Calculated properties

[r2SCAN meta-GGA] diffusion of the pair of substitutional Cl and a vacancy on Si sites along the (110) twin boundary in MnP-type NiSi (remark: not checked against measurements): segregation energy from the same defect in bulk NiSi (negative if bound) = -1.29 eV